r2SCAN run on RuLuGe in Pnma, orthorhombic finished: shear modulus = 52 GPa, Young's modulus = 139 GPa